DFT results

formula	symmetry	functional	σ_abs/V for a small spherical nanoparticle in water at λ = 400–700 nm [μm²/μm³]	σ_abs/V for a small spherical nanoparticle in water at λ = 700–1350 nm [μm²/μm³]
hexagonal NdNiAl	P-62m	r2SCAN meta-GGA	14	5.5
HfRh2Au	P4/mmm	r2SCAN meta-GGA	7.0	4.5
SrAg2GaSn	Imm2	r2SCAN meta-GGA	16	6.4
monoclinic Pd₆CuSb₂	C2/m	r2SCAN meta-GGA	23	5.5